triclinic C32H36Al2Cl2CrN2S2 (space group P-1, no. 2) by r2SCAN+rVV10 => principal EFG component Vzz at the S site -22.4 ×10²¹ V/m², sulfur electric field gradient (EFG) asymmetry parameter 0.75, size of the S NMR quadrupolar coupling CQ 37.6 MHz, highest zero-field quadrupole resonance frequency of the S nuclei 20.5 MHz, principal EFG component Vzz at the Cl site -8.19 ×10²¹ V/m², chlorine electric field gradient (EFG) asymmetry parameter 0.22
monoclinic NbSb2 (space group C2/m, no. 12) by r2SCAN meta-GGA => principal EFG component Vzz at the Nb site -6.46 ×10²¹ V/m², niobium electric field gradient (EFG) asymmetry parameter 0.27, size of the Nb NMR quadrupolar coupling CQ 50.0 MHz, highest zero-field quadrupole resonance frequency of the Nb nuclei 8.29 MHz